crystal; space group; case; method; result
NiCu2Sn4; C2/m; +1% uniaxial strain along [001]; r2SCAN+rVV10; "near-Fermi-level density of states (DOS, window half-width ≈ 0.2 eV) 0.329 states/eV per atom; energy relative to the unstrained structure 0.717 meV per atom; uniaxial stress σ (positive in tension) 1.097 GPa"
AuBaPb3; I4mm, #107; -; HSE06; near-Fermi-level density of states (DOS, window half-width ≈ 0.2 eV) 0.336 states/eV per atom
ordered Hf0.5Zr0.5STe; P-3m1, #164; +1.5% biaxial strain parallel to (0001), zero out-of-plane strain; r2SCAN+rVV10; "near-Fermi-level density of states (DOS, window half-width ≈ 0.2 eV) 0.274 states/eV per atom; average in-plane stress (tensile positive) 1.691 GPa"
Pd4CuIn; P3m1; -; PBEsol; "near-Fermi-level density of states (DOS, window half-width ≈ 0.2 eV) 1.314 states/eV per atom; spin polarisation of the electronic states near the Fermi level -10.39 %; G_Hill 37.32 GPa; E_VRH 103.8 GPa; C11 188.9 GPa; C12 138.4 GPa"
B19 IrW; -; biaxially strained by -0.75% in the (010) plane; PBEsol; "near-Fermi-level density of states (DOS, window half-width ≈ 0.2 eV) 0.597 states/eV per atom; average vF 5.945 10⁵ m/s; energy relative to the unstrained structure 4.047 meV per atom; average in-plane stress (tensile positive) -6.062 GPa"
CaNi2P4; I4/mmm, #139; -; r2SCAN; near-Fermi-level density of states (DOS, window half-width ≈ 0.2 eV) 0.263 states/eV per atom
hexagonal CW; -; strained +4.5% in shear between [0001] and [11-20]; LDA; "near-Fermi-level density of states (DOS, window half-width ≈ 0.2 eV) 0.158 states/eV per atom; average vF 5.301 10⁵ m/s"
Ba4FO3; Pm-3m, #221; -; PBEsol; "near-Fermi-level density of states (DOS, window half-width ≈ 0.2 eV) 0.225 states/eV per atom; G_Hill 36.32 GPa; E_VRH 93.66 GPa; C11 141.6 GPa; C12 40.41 GPa; C44 29.02 GPa"